Simulation summary

SrCa3Ni2 in C2/m; r²SCAN+rVV10; net magnetization: 0.00 Bohr magnetons per atom
CuClF2 in P-1; r²SCAN+rVV10; net magnetization: 0.25 Bohr magnetons per atom
Fe7Co in P4/mmm; r²SCAN; net magnetization: 2.53 Bohr magnetons per atom
Ra3Yb4O9 in R32; r²SCAN; net magnetization: 0.25 Bohr magnetons per atom
intermetallic Fe4Pd7Pt in No. 2; r²SCAN; net magnetization: 1.30 Bohr magnetons per atom
calcium silver silicide Ca6AgSi2 in No. 71; r²SCAN; net magnetization: 0.05 Bohr magnetons per atom
FeSr2As2O6 in No. 12; r²SCAN+U; net magnetization: 0.36 Bohr magnetons per atom
NbCrPd6 in P4/mmm; r²SCAN; net magnetization: 0.00 Bohr magnetons per atom
intermetallic TiWCr in No. 107; r²SCAN; net magnetization: 0.07 Bohr magnetons per atom
EuCa2SbO6 in No. 7; r²SCAN; net magnetization: 0.60 Bohr magnetons per atom
C8H6Br2Cl2CuN4 in P21/c; r²SCAN+rVV10; net magnetization: 0.00 Bohr magnetons per atom
InCeOS2 in No. 129; r²SCAN; net magnetization: 0.15 Bohr magnetons per atom